Calculated properties

compound	symmetry	case	method	remark	result
Si	Fd-3m	recoiling Si atom, bonded to 4 Si, 144-atom cell at 0 K, kicked along [0.77 -1 0.16], 43° from pointing at a bonded neighbour, on a line that passes 0.7 Å from the Si atom 3.8 Å ahead	r²SCAN molecular dynamics	-	largest single-atom E_kin excluding the struck atom, following a recoil of 6.91 eV 2.5 eV; largest single-atom E_kin excluding the struck atom, following a recoil of 8.29 eV 2.1 eV; largest single-atom E_kin excluding the struck atom, following a recoil of 9.95 eV 2.7 eV; largest single-atom E_kin excluding the struck atom, following a recoil of 11.9 eV 3.7 eV; largest single-atom E_kin excluding the struck atom, following a recoil of 13.1 eV 2.3 eV; largest single-atom E_kin excluding the struck atom, following a recoil of 14.3 eV 1.8 eV
AlN	P63mc	recoiling N atom, wurtzite structure, bonded to 4 Al, 192-atom cell at 0 K, kicked about 3° off [000-1], 3° from pointing at a bonded neighbour, on a line that passes 0.1 Å from the Al atom 1.9 Å ahead	r²SCAN molecular dynamics	-	largest single-atom E_kin excluding the struck atom, following a recoil of 35.7 eV 23.9 eV; largest single-atom E_kin excluding the struck atom, following a recoil of 42.8 eV 29.6 eV; largest single-atom E_kin excluding the struck atom, following a recoil of 51.4 eV 36.4 eV; largest single-atom E_kin excluding the struck atom, following a recoil of 61.6 eV 44.6 eV; largest single-atom E_kin excluding the struck atom, following a recoil of 74 eV 54.7 eV; largest single-atom E_kin excluding the struck atom, following a recoil of 88.7 eV 66.8 eV
O2Si	-	O knock-on, α-quartz phase, primary knock-on atom with 2 bonds to Si, 180 atoms, T = 0 K, initial velocity along [-0.02 0.02 0.01 -1] at 43° to one of its bond vectors, aimed 1.1 Å off the Si atom 1.2 Å ahead	r²SCAN molecular dynamics	-	largest single-atom E_kin excluding the struck atom, following a recoil of 11.9 eV 1.5 eV; largest single-atom E_kin excluding the struck atom, following a recoil of 14.3 eV 1.7 eV; largest single-atom E_kin excluding the struck atom, following a recoil of 17.2 eV 2.6 eV; largest single-atom E_kin excluding the struck atom, following a recoil of 20.6 eV 2.1 eV; largest single-atom E_kin excluding the struck atom, following a recoil of 22.6 eV 2.2 eV; largest single-atom E_kin excluding the struck atom, following a recoil of 24.8 eV 2.3 eV
C	Fd-3m	recoiling C atom, bonded to 4 C, 184-atom cell at 0 K, kicked along [0.69 1 -0.38], 54° from pointing at a bonded neighbour, on a line that passes 0.8 Å from the C atom 4.3 Å ahead	r²SCAN molecular dynamics	-	largest single-atom E_kin excluding the struck atom, following a recoil of 11.9 eV 1.6 eV; largest single-atom E_kin excluding the struck atom, following a recoil of 17.2 eV 2.3 eV; largest single-atom E_kin excluding the struck atom, following a recoil of 20.6 eV 2.0 eV; largest single-atom E_kin excluding the struck atom, following a recoil of 24.8 eV 4.2 eV; largest single-atom E_kin excluding the struck atom, following a recoil of 29.7 eV 3.7 eV; largest single-atom E_kin excluding the struck atom, following a recoil of 35.7 eV 4.3 eV
AsGa	F-43m	As knock-on, 144-atom simulation box at 0 K, 4 bonded Ga neighbours, knock-on along [1 0.08 0.09] at 55° to the direction towards one of them, Ga atom 4.5 Å forward along the recoil axis and 1.5 Å off it	r²SCAN molecular dynamics	-	largest single-atom E_kin excluding the struck atom, following a recoil of 6.91 eV 1.0 eV; largest single-atom E_kin excluding the struck atom, following a recoil of 8.29 eV 2.0 eV; largest single-atom E_kin excluding the struck atom, following a recoil of 9.95 eV 2.1 eV; largest single-atom E_kin excluding the struck atom, following a recoil of 11.9 eV 2.2 eV; largest single-atom E_kin excluding the struck atom, following a recoil of 13.1 eV 2.4 eV; largest single-atom E_kin excluding the struck atom, following a recoil of 14.3 eV 1.0 eV
CSi	P63mc	Si knock-on, 4H stacking, 192-atom box at 0 K, recoil from one of the crystallographically distinct sites, bound to 4 carbon atoms, knock-on direction tilted about 3° from [10-10] and 17° from aiming at a bonded neighbour, with the C atom 1.8 Å ahead lying 0.5 Å off the recoil line	r²SCAN molecular dynamics	-	largest single-atom E_kin excluding the struck atom, following a recoil of 11.9 eV 4.5 eV; largest single-atom E_kin excluding the struck atom, following a recoil of 17.2 eV 7.1 eV; largest single-atom E_kin excluding the struck atom, following a recoil of 20.6 eV 8.9 eV; largest single-atom E_kin excluding the struck atom, following a recoil of 22.6 eV 9.9 eV; largest single-atom E_kin excluding the struck atom, following a recoil of 24.8 eV 11.0 eV; largest single-atom E_kin excluding the struck atom, following a recoil of 27.1 eV 12.1 eV
N4Si3	-	N knock-on, β-Si3N4, 182-atom supercell, T = 0 K, site not on a 3-fold axis, coordinated by 3 Si, initial velocity along [-0.03 -0.1 0.13 1], 60° from the vector to a bonded atom, Si lying 3.4 Å along and 0.3 Å off the recoil line	r²SCAN molecular dynamics	-	largest single-atom E_kin excluding the struck atom, following a recoil of 35.7 eV 12.2 eV; largest single-atom E_kin excluding the struck atom, following a recoil of 42.8 eV 17.4 eV; largest single-atom E_kin excluding the struck atom, following a recoil of 51.4 eV 23.6 eV; largest single-atom E_kin excluding the struck atom, following a recoil of 56.3 eV 27.3 eV; largest single-atom E_kin excluding the struck atom, following a recoil of 61.6 eV 31.1 eV
HfO2	-	recoiling O atom, monoclinic baddeleyite structure, axes a < b < c, β = 99°, bonded to 4 Hf, 192-atom cell at 0 K, kicked about 3° off [-100], 43° from pointing at a bonded neighbour, on a line that passes 1.2 Å from the O atom 2.2 Å ahead	r²SCAN molecular dynamics	may be off, as a trajectory didn't conserve energy well	largest single-atom E_kin excluding the struck atom, following a recoil of 20.6 eV 2.5 eV